formula	space group	case	theory	remark	result
(100)-oriented orthorhombic CdPb2S3 surface	#44	6.3 Å slab	PET-MAD-S 1.6 (machine-learned potential)	-	surface energy 0.6 J/m2
CaMg2S3	P-3m1	-	N12	-	elastic constant C13 41.48 GPa; elastic constant C33 139.1 GPa; elastic constant C44 49.50 GPa; Poisson's ratio (Hill average) 0.233; longitudinal speed of sound in a polycrystal 7.029 km/s; transverse speed of sound in a polycrystal 4.148 km/s
trigonal CrLiCs2Br6	#164	-	r2SCAN	-	hole mass (harmonic mean over directions) 1.485 m_e; largest spin moment on one atom 3.034 μB
diamond (carbon)	-	Se_C, 1 in every 54 substituted	PBEsol+SOC	doubtful	net spin moment of the cell 0.309 μB; largest spin moment on one atom 0.040 μB